Computed values

Ga2MoO6 (space group P2_1/c) by r²SCAN -> density ρ 5.45 g/cm³, signed distance to the hull of all other phases (positive above) 13 meV/atom, cohesive energy 5.22 eV/atom
Ti2Ru2Si (space group C2/m) by r²SCAN -> enthalpy of formation -0.77 eV/atom